Computed values

Within r²SCAN, an O atom (bonded to 2 Ga and 1 Zn; 3.68 Å from the defect) at interstitial H (charge +1; as a hydroxyl; nearest metals Ga at 2.3 Å, Zn at 2.3 Å, Ga at 2.4 Å, Ga at 2.5 Å and In at 2.8 Å) in amorphous In-Ga-Zn-O (In:Ga:Zn = 1:4:1) (remark: such values missed their lab check; a learned potential made the glass) is found to have a ¹⁷O quadrupolar coupling constant C_Q of 5.75 MHz and an EFG asymmetry parameter η of 0.50.

An O atom (bonded to 2 In and 1 Ga; 3.65 Å from the defect) at an O vacancy holding one H (charge -1; as H on metal; the missing O was bonded to 1 In, 1 Ga and 2 Zn; nearest metals Ga at 1.8 Å, Zn at 1.8 Å, In at 2.4 Å, Zn at 2.4 Å and Ga at 2.6 Å) in amorphous In-Ga-Zn oxide (In:Ga:Zn = 3:2:1) was studied in HSE06 on r2SCAN geometries (remark: such values missed their lab check; a learned potential made the glass; it may ionize in a larger cell; metals trap two of the electrons, and in HSE06 such forms are almost never as stable as charge +1), where its ¹⁷O quadrupolar coupling constant C_Q equals 3.62 MHz.

An O atom (bonded to 2 Ga and 1 Zn; 3.57 Å from the defect) at interstitial H (charge -1; as a hydroxyl; nearest metals Zn at 2.2 Å, Zn at 2.3 Å, Ga at 2.4 Å, Ga at 2.5 Å and Zn at 2.6 Å) in amorphous gallium-zinc oxide (1:1 Ga:Zn) was studied in HSE06 on r2SCAN geometries (remark: such values missed their lab check; a learned potential made the glass; metals trap two of the electrons; includes a lasting rearrangement of the glass), where its ¹⁷O quadrupolar coupling constant C_Q equals 5.72 MHz.

Within r²SCAN, an O atom (bonded to 3 In and 1 Ga; 3.27 Å from the defect) at interstitial H (charge +1; as a hydroxyl; nearest metals Ga at 2.4 Å, Zn at 2.5 Å, In at 2.6 Å, In at 3.1 Å and Zn at 3.1 Å) in amorphous InGaZnO4 cooled from the melt at 3 K/ps (remark: such values missed their lab check; a learned potential made the glass) is found to have a ¹⁷O quadrupolar coupling constant C_Q of 3.06 MHz and an EFG asymmetry parameter η of 0.86.

Within LAK on r2SCAN geometries, an O atom (bonded to 1 In and 2 Ga; 1.79 Å from the defect) at an O vacancy holding one H (charge +1; as H on metal; the missing O was bonded to 1 In and 2 Ga; nearest metals Ga at 1.6 Å, In at 2.1 Å, Ga at 2.1 Å, In at 3.5 Å and Ga at 3.7 Å) in amorphous indium-gallium oxide (1:1 In:Ga) (remark: such values missed their lab check; a learned potential made the glass) is found to have a ¹⁷O quadrupolar coupling constant C_Q of 5.42 MHz.

An O atom (bonded to 2 Ga and 1 Zn at 1.85 to 2.03 Å) in amorphous gallium-zinc oxide (2:1 Ga:Zn) (pristine, quenched model 5) was studied in r²SCAN (remark: such values missed their lab check; a learned potential made the glass), where its ¹⁷O quadrupolar coupling constant C_Q equals 5.10 MHz and its EFG asymmetry parameter η equals 0.64.

Within LAK on r2SCAN geometries, an O atom (bonded to 3 In and 1 Zn; 2.65 Å from the defect) at an O vacancy (charge 0; the missing O was bonded to 2 In and 2 Zn; nearest metals Zn at 1.4 Å, In at 1.8 Å, Zn at 1.9 Å, In at 2.5 Å and In at 3.5 Å) in amorphous In-Ga-Zn oxide (In:Ga:Zn = 2:1:3) (remark: such values missed their lab check; a learned potential made the glass) is found to have a ¹⁷O quadrupolar coupling constant C_Q of 0.98 MHz.

An O atom (bonded to 3 Ga at 1.83 to 1.88 Å) in amorphous gallium-zinc oxide (5:1 Ga:Zn) (pristine, quenched model 4) was studied in HSE06 on r2SCAN geometries (remark: such values missed their lab check; a learned potential made the glass), where its ¹⁷O quadrupolar coupling constant C_Q equals 5.61 MHz.

Within LAK on r2SCAN geometries, an O atom (bonded to 3 Ga; to 1 In and 2 Ga without the defect; 3.96 Å from the defect) at an O vacancy (charge +2; the missing O was bonded to 3 Ga; nearest metals Ga at 2.1 Å, Ga at 2.4 Å, Ga at 3.0 Å, Ga at 3.1 Å and Ga at 3.6 Å) in amorphous indium-gallium oxide (1:5 In:Ga) (remark: such values missed their lab check; a learned potential made the glass; includes a lasting rearrangement of the glass) is found to have a ¹⁷O quadrupolar coupling constant C_Q of 2.36 MHz.

Within LAK on r2SCAN geometries, an O atom (bonded to 1 Ga and 3 Zn; 2.56 Å from the defect) at an O vacancy holding two H (charge +2; as one H on metal and a hydroxyl; the missing O was bonded to 1 Ga and 3 Zn; nearest metals Ga at 1.7 Å, Zn at 2.1 Å, Zn at 2.1 Å, Zn at 2.3 Å and Zn at 3.4 Å) in amorphous gallium-zinc oxide (1:5 Ga:Zn) (remark: such values missed their lab check; a learned potential made the glass) is found to have a ¹⁷O quadrupolar coupling constant C_Q of -2.73 MHz.

An O atom (bonded to 2 In and 2 Zn at 1.90 to 2.24 Å) in amorphous In-Ga-Zn-O (In:Ga:Zn = 1:1:2) (pristine, quenched model 8) was studied in r²SCAN (remark: such values missed their lab check; a learned potential made the glass), where its ¹⁷O quadrupolar coupling constant C_Q equals 2.48 MHz and its EFG asymmetry parameter η equals 0.07.

An O atom (bonded to 3 In and 1 Zn; 2.74 Å from the defect) at an O vacancy (charge +2; the missing O was bonded to 2 In and 1 Zn; nearest metals Zn at 1.5 Å, In at 2.1 Å, Zn at 2.7 Å, In at 2.9 Å and Zn at 3.1 Å) in amorphous indium-zinc oxide (2:1 In:Zn) was studied in HSE06 on r2SCAN geometries (remark: such values missed their lab check; a learned potential made the glass), where its ¹⁷O quadrupolar coupling constant C_Q equals -2.96 MHz.

Within HSE06 on r2SCAN geometries, an O atom (bonded to 1 Ga and 2 Zn at 1.83 to 1.94 Å) in amorphous gallium-zinc oxide (1:2 Ga:Zn) (pristine, quenched model 6) (remark: such values missed their lab check; a learned potential made the glass) is found to have a ¹⁷O quadrupolar coupling constant C_Q of 4.66 MHz.

Within HSE06 on r2SCAN geometries, an O atom (bonded to 3 Ga; 2.89 Å from the defect) at an O vacancy (charge +2; the missing O was bonded to 3 Ga; nearest metals Ga at 2.1 Å, Ga at 2.1 Å, Ga at 2.2 Å, Ga at 3.1 Å and Ga at 3.1 Å) in non-crystalline Ga2O3 (remark: such values missed their lab check; a learned potential made the glass) is found to have a ¹⁷O quadrupolar coupling constant C_Q of 5.93 MHz.

An O atom (bonded to 1 In and 2 Ga at 1.89 to 2.11 Å) (the higher in coupling of 2 such) in amorphous indium-gallium oxide (1:2 In:Ga) (pristine, quenched model 5) was studied in r²SCAN (remark: such values missed their lab check; a learned potential made the glass), where its ¹⁷O quadrupolar coupling constant C_Q equals 4.52 MHz and its EFG asymmetry parameter η equals 0.89.

Within HSE06 on r2SCAN geometries, an O atom (bonded to 4 Zn; 3.39 Å from the defect) at interstitial H (charge -1; as a hydroxyl; nearest metals Zn at 2.4 Å, Zn at 2.5 Å, Zn at 2.5 Å, Zn at 2.5 Å and In at 3.1 Å) in amorphous indium-zinc oxide (1:2 In:Zn) (remark: such values missed their lab check; a learned potential made the glass; it may ionize in a larger cell; metals trap two of the electrons, and in HSE06 such forms are almost never as stable as charge +1; includes a lasting rearrangement of the glass) is found to have a ¹⁷O quadrupolar coupling constant C_Q of 1.31 MHz.

Within r²SCAN, an O atom (bonded to 4 In; 2.86 Å from the defect) at an O vacancy (charge 0; the missing O was bonded to 3 In and 1 Ga; nearest metals In at 1.5 Å, In at 2.4 Å, Ga at 2.5 Å, In at 2.6 Å and In at 2.8 Å) in amorphous indium-gallium oxide (3:1 In:Ga) (remark: such values missed their lab check; a learned potential made the glass; it may ionize in a larger cell; includes a lasting rearrangement of the glass) is found to have a ¹⁷O quadrupolar coupling constant C_Q of 3.04 MHz and an EFG asymmetry parameter η of 0.26.

An O atom (bonded to 4 Zn; 2.84 Å from the defect) at an O vacancy holding one H (charge +1; as H on metal; the missing O was bonded to 4 Zn; nearest metals Zn at 1.9 Å, Zn at 2.0 Å, Zn at 2.0 Å, Zn at 2.6 Å and In at 3.0 Å) in amorphous indium-zinc oxide (1:5 In:Zn) was studied in HSE06 on r2SCAN geometries (remark: such values missed their lab check; a learned potential made the glass), where its ¹⁷O quadrupolar coupling constant C_Q equals 4.28 MHz.

An O atom (bonded to 2 In and 1 Zn at 1.91 to 2.12 Å) in amorphous In-Ga-Zn oxide (In:Ga:Zn = 3:1:1) (defect-free, quenched sample 6) was studied in r²SCAN (remark: such values missed their lab check; a learned potential made the glass), where its ¹⁷O quadrupolar coupling constant C_Q equals 4.28 MHz and its EFG asymmetry parameter η equals 0.47.

An O atom (bonded to 4 In at 2.16 to 2.34 Å) in non-crystalline In2O3 (pristine, quenched model 7) was studied in r²SCAN (remark: such values missed their lab check; a learned potential made the glass), where its ¹⁷O quadrupolar coupling constant C_Q equals 3.71 MHz and its EFG asymmetry parameter η equals 0.28.

Within HSE06 on r2SCAN geometries, an O atom (bonded to 2 In and 2 Ga; 3.77 Å from the defect) at an O vacancy (charge 0; the missing O was bonded to 1 In and 2 Ga; nearest metals In at 1.5 Å, Ga at 1.9 Å, In at 3.2 Å, Ga at 3.2 Å and Ga at 3.4 Å) in amorphous indium-gallium oxide (2:1 In:Ga) (remark: such values missed their lab check; a learned potential made the glass; includes a lasting rearrangement of the glass) is found to have a ¹⁷O quadrupolar coupling constant C_Q of -1.03 MHz.

An O atom (neighbours Ga at 1.79 Å (which has 3 O), Ga at 1.87 Å (4 O), Zn at 2.01 Å (4 O); 3.62 Å from the defect) at an O vacancy (charge +2; the missing O was bonded to 1 In, 1 Ga and 1 Zn; nearest metals In at 2.1 Å, Zn at 2.3 Å, Ga at 2.6 Å, Ga at 3.7 Å and Ga at 3.9 Å) in amorphous In-Ga-Zn oxide (In:Ga:Zn = 1:2:1) was studied in LAK on r2SCAN geometries (remark: such values missed their lab check; a learned potential made the glass), where its ¹⁷O quadrupolar coupling constant C_Q equals 5.13 MHz and its EFG asymmetry parameter η equals 0.83.

Within r²SCAN, an O atom (bonded to 1 In, 2 Ga and 1 Zn; to 1 In, 1 Ga and 1 Zn without the defect; 3.61 Å from the defect) at an O vacancy holding one H (charge -1; as H on metal; the missing O was bonded to 1 In, 2 Ga and 1 Zn; nearest metals Zn at 1.6 Å, Ga at 2.0 Å, Ga at 2.1 Å, In at 2.5 Å and Ga at 2.9 Å) in amorphous In-Ga-Zn-O (In:Ga:Zn = 2:3:1) (remark: such values missed their lab check; a learned potential made the glass; it may ionize in a larger cell; metals trap two of the electrons, and in HSE06 such forms are almost never as stable as charge +1) is found to have a ¹⁷O quadrupolar coupling constant C_Q of -3.86 MHz and an EFG asymmetry parameter η of 0.45.

An O atom (bonded to 3 In; 2.70 Å from the defect) (the lower in coupling of 2 such) at an O vacancy with one H 2.1 Å away (charge -1; as H on metal; the missing O was bonded to 3 In and 1 Zn; the metals nearest to the vacant site are In at 1.6 Å, In at 1.8 Å, Zn at 2.4 Å, In at 2.8 Å and In at 3.5 Å) in amorphous In-Ga-Zn oxide (In:Ga:Zn = 10:1:1) was studied in HSE06 on r2SCAN geometries (remark: such values missed their lab check; a learned potential made the glass; it may ionize in a larger cell; metals trap two of the electrons, and in HSE06 such forms are almost never as stable as charge +1), where its ¹⁷O quadrupolar coupling constant C_Q equals 5.32 MHz.